A neutral Ag-on-Ti antisite in K2Ag2TiS4 (C222) (36-atom cell) was studied in r²SCAN, where its net spin moment of the cell equals 3 μB and its largest spin moment on one atom equals 0.377 μB.
Within PBEsol, Mg_{Sn} in pyrite-type SnO2 (1 in 16) is found to have a net spin moment of the cell of 2 μB and a largest spin moment on one atom of 0.178 μB.
N_{C} (3-fold site) in monoclinic ZnC4H4O4 (C2) (1 in 16) was studied in LDA, where its net spin moment of the cell equals 1 μB and its largest spin moment on one atom equals 0.369 μB.
Within rVV10, Bi_{Ti} in monoclinic TiS3 (P2_1/m) (1 in 8) (remark: doubtful) is found to have a net spin moment of the cell of 0.392 μB and a largest spin moment on one atom of 0.030 μB.